First-principles data

HSE06 on r²SCAN geometries run on amorphous oxide with a metal composition of In:Ga:Zn = 3:2:1, O atom (bonded to 3 In and 1 Ga; 3.99 Å from the defect) at interstitial H (charge +1; as a hydroxyl; nearest metals Ga at 2.3 Å, Zn at 2.5 Å, Ga at 2.7 Å, In at 2.7 Å and Ga at 3.0 Å) (remark: such values missed their lab check; a learned potential made the glass) finished: electric quadrupole coupling constant C_Q of the O-17 nucleus = 3.02 MHz
DFT-r2SCAN run on hexagonal La2O3 (space group No. 164), silicon–hydrogen defect pair (Si_La–H_i), charge -2 finished: Bader effective charge of an individual O atom at a distance of 4.1 Å from the defect center = -1.36 e, Bader effective charge of an individual O atom at a distance of 4.3 Å from the defect center = -1.34 e, Bader effective charge of an individual La atom at a distance of 4.4 Å from the defect center = 2.07 e, Bader effective charge of an individual La atom at a distance of 4.5 Å from the defect center = 2.07 e, Bader effective charge of an individual La atom at a distance of 4.7 Å from the defect center = 2.08 e, Bader effective charge of an individual O atom at a distance of 4.9 Å from the defect center = -1.36 e
r²SCAN + T-matrix and Boltzmann transport run on beta-Ga2O3, bromine dopant on an oxygen site, threefold (two octahedral Ga neighbors) O site, charge +1, no free-carrier scattering, 1e20 defects/cm³, averaged over directions (remark: this method missed its lab check on dopants that give free carriers; the defect's scattering is probably a little low) finished: k_L (T = 200 K) = 23.2 W m⁻¹ K⁻¹, k_L (T = 400 K) = 11.5 W m⁻¹ K⁻¹, k_L (T = 600 K) = 7.77 W m⁻¹ K⁻¹
ωB97M-V//r²SCAN+rVV10 run on (10-14) NiCl2, ligand transfer Cl* + Sn(acac)2 → acac* + SnCl(acac), which hands acac to a top Ni atom (originally bonded to 5 Cl), 1.44 nm² cell (remark: not checked against measurements) finished: energy change of reaction, separated reactants to products after desorption = -0.34 eV
DFT-HSE06 run on rutile TiO2 (space group P42/mnm), Pt on Ti's site, charge +1, spin 1/2, about C1 symmetry, nucleus: O with 3 Ti at 1.92 to 2.05 Å, 2.77 Å from the atom with the most spin (remark: the sign means little, as η is near 1) finished: ¹⁷O NQCC = 1.48 MHz, η = 1
DFT-r2SCAN run on Ta2AlC (space group No. 194), fluorine trapped by the aluminum vacancy, F next to 2 Al and 2 Ta, including the vacancy's formation, F taken from F2 gas, removed Al referred to the pure element (remark: not checked against measurements) finished: E_sol (no ZPE) = -0.65 eV, heat of solution with zero-point correction = -0.63 eV
PBEsol + Landauer transport run on F impurity in a Σ7 [-111](321) symmetric tilt boundary of FCC Ir, substituting for Ir, 3.62 solute atoms per nm² (remark: the same calculation in r2SCAN missed its lab check on pure metals' clean boundaries; the solute changed the boundary's structure; may not be converged) finished: excess specific resistance relative to the clean boundary = 0.118 fΩ m², AR = 0.842 fΩ m², average reflection probability R = 62.9 %, area-normalised Landauer conductance, G/A = 0.7470 ×10¹⁵ S/m²
optB86b-vdW on r²SCAN geometries run on IrSi (space group Pnma), Cu on Si's site, rich limits set by the pure elements or spontaneous vacancies, ignoring other compounds (remark: not checked against measurements) finished: heat of solution of bulk copper at the Ir-rich limit = 1.23 eV, heat of solution of bulk copper at the Si-rich limit = 2.52 eV